First-principles data

We ran r2SCAN on LaNiSn in P-62m and found that its real relative permittivity (n² − k²) at 633 nm is 3.6 and its Im(ε) at 633 nm is 20.